Simulation summary

| compound | symmetry | system | theory | remark | result |
|---|---|---|---|---|---|
| BaMg4In8 intermetallic | C2/m | In_Mg[0] (site 1 of 2), 26-atom supercell | GGA-PBEsol | - | mean density of states in a window of roughly ±0.4 eV centred on EF 0.393 states/eV per atom |
| potassium lithium mercury fluoride KLiHgF6 | P312 | He_i[0], 27-atom supercell | MS-PBEl | doubtful: the average over energy may be far from the value at the Fermi level itself, and can even change the other way | mean density of states in a window of roughly ±0.4 eV centred on EF 0.588 states/eV per atom |
| In3Se2S2 | R3m | N substituting for S (site 1 of 2), 1 in 8 | r²SCAN+D3(BJ)-ATM+SOC | - | mean density of states in a window of roughly ±0.4 eV centred on EF 0.227 states/eV per atom |
| Pa | I4/mmm | - | r²SCAN | - | mean density of states in a window of roughly ±0.4 eV centred on EF 2.046 states/eV per atom |
| rubidium vanadium bromide Rb2VBr6 | Fm-3m | Rb_i[0], 36-atom supercell | r²SCAN | - | mean density of states in a window of roughly ±0.4 eV centred on EF 0.250 states/eV per atom; spin polarization near EF 99.15 %; M_tot per cell 5 μB; largest local spin magnetic moment μ_spin 1.339 μB |
| AuTi4C2Sb | P-6m2 | Au_Sb[0], 32-atom supercell | HISS | - | mean density of states in a window of roughly ±0.4 eV centred on EF 0.413 states/eV per atom |
| calcium plutonium oxide CaPuO4 | R-3m | - | PBEsol+SOC | doubtful | mean density of states in a window of roughly ±0.4 eV centred on EF 0.577 states/eV per atom |
| NiZnGa | P42/mmc | neutral Ni-on-Ga antisite, 24-atom cell | r²SCAN | - | mean density of states in a window of roughly ±0.4 eV centred on EF 0.419 states/eV per atom |
| V15Ru | Pm-3m | Cr substituting for V (site 4 of 4), 1 in 30 | DFT-LDA | - | mean density of states in a window of roughly ±0.4 eV centred on EF 1.410 states/eV per atom |
| YAu2GaAl intermetallic | P4/nmm | V_Ga[0], 30-atom supercell | r²SCAN-L | - | mean density of states in a window of roughly ±0.4 eV centred on EF 0.458 states/eV per atom |
| Hf2Ni2Sn intermetallic | P4_2/mnm | (100) face, 14.0 Å slab | r²SCAN | - | mean density of states in a window of roughly ±0.4 eV centred on EF 0.557 states/eV per atom |
| Ca2Rh4GaSn3 intermetallic | C222 | - | r²SCAN+rVV10 | - | mean density of states in a window of roughly ±0.4 eV centred on EF 0.466 states/eV per atom |
| LaGa | C2/c | - | mBEEF | - | mean density of states in a window of roughly ±0.4 eV centred on EF 0.906 states/eV per atom |
| Ni3Sn2 intermetallic | C2/m | - | GGA-PBEsol | - | mean density of states in a window of roughly ±0.4 eV centred on EF 0.565 states/eV per atom |
| Ti5Co2 intermetallic | P-1 | Ta_Ti (12-fold site), 1 of 20 replaced | r²SCAN | - | mean density of states in a window of roughly ±0.4 eV centred on EF 0.874 states/eV per atom |
| Ti3Ni4 intermetallic | R-3 | - | HISS | - | mean density of states in a window of roughly ±0.4 eV centred on EF 0.448 states/eV per atom |
| MoTa3S7Se | R3m | - | HSEsol | - | mean density of states in a window of roughly ±0.4 eV centred on EF 0.435 states/eV per atom |
| TaIr4Al5 intermetallic | P4/mmm | Nb_Ta, 1 of 4 replaced | GGA-PBEsol | - | mean density of states in a window of roughly ±0.4 eV centred on EF 0.277 states/eV per atom |
| cobalt aluminum silicide Co2AlSi2 | P-3m1 | - | DFT-LDA | - | mean density of states in a window of roughly ±0.4 eV centred on EF 0.315 states/eV per atom |
| Zr2Sr2Sb2OF2 | I4/mmm | V_Sr[0], 36-atom supercell | HSE12s | - | mean density of states in a window of roughly ±0.4 eV centred on EF 0.238 states/eV per atom |
| hafnium nitride Hf5N2 | P-1 | Ti_Hf (site 3 of 3), 1 of 20 replaced | HSE | - | mean density of states in a window of roughly ±0.4 eV centred on EF 0.398 states/eV per atom |
| B8 aluminium phosphide | - | Bi substitutional on Al, 1 in 24 | r²SCAN | - | mean density of states in a window of roughly ±0.4 eV centred on EF 0.142 states/eV per atom |
| MgMn6Sn6 intermetallic | P6/mmm | Si_Sn (site 1 of 3), with 5.56% silicon | r²SCAN | - | mean density of states in a window of roughly ±0.4 eV centred on EF 0.523 states/eV per atom; spin polarization near EF -12.88 %; M_tot per cell 48.51 μB; largest local spin magnetic moment μ_spin 2.921 μB |
| manganese chromium cobalt germanide MnCr2Co6Ge3 | C2/m | - | GGA-PBEsol | - | mean density of states in a window of roughly ±0.4 eV centred on EF 0.631 states/eV per atom; spin polarization near EF 65.73 %; largest local spin magnetic moment μ_spin 2.878 μB; excess enthalpy over a mechanical mixture of P4/mmm MnCo2Ge and P4/mmm CrCo2Ge 3.166 meV/atom |
| magnesium rhodium silicide MgRh2Si | Fm-3m | V_Rh[0], 32-atom supercell | SCAN | - | mean density of states in a window of roughly ±0.4 eV centred on EF 0.281 states/eV per atom |
| calcium silver iridium fluoride CaAg2IrF8 | P2/m | - | GGA-PBEsol | - | mean density of states in a window of roughly ±0.4 eV centred on EF 0.482 states/eV per atom; spin polarization near EF -27.35 %; largest local spin magnetic moment μ_spin 0.395 μB |
| Sr2Au5Al5 intermetallic | Pmmm | Hg_Al (next to 3 Al and 5 Au), 1 of 10 replaced | PBEsol+D3(BJ) | - | mean density of states in a window of roughly ±0.4 eV centred on EF 0.386 states/eV per atom |
| Zr4GeSi | P4/mcc | neutral Kr interstitial, 24-atom cell | HSE12s | - | mean density of states in a window of roughly ±0.4 eV centred on EF 0.395 states/eV per atom |
| strontium magnesium germanide SrMg4Ge3 | P4/mmm | Ba_Sr, 1 of 4 replaced | HSE | - | mean density of states in a window of roughly ±0.4 eV centred on EF 0.110 states/eV per atom |
| WMoIrRh intermetallic | Pmmm | V_W[0], 32-atom supercell | HSEsol | - | mean density of states in a window of roughly ±0.4 eV centred on EF 0.500 states/eV per atom |
| Ta5Nb2Co6 intermetallic | R-3m | - | r²SCAN+rVV10 | - | mean density of states in a window of roughly ±0.4 eV centred on EF 0.972 states/eV per atom |
| Ru5Co7 intermetallic | P3m1 | - | GGA-PBEsol | - | mean density of states in a window of roughly ±0.4 eV centred on EF 1.117 states/eV per atom; spin polarization near EF -15.59 %; Hill shear modulus 137.5 GPa; aggregate Young's modulus Y (VRH) 352.4 GPa; stiffness matrix element C11 471.8 GPa; stiffness matrix element C12 191.6 GPa |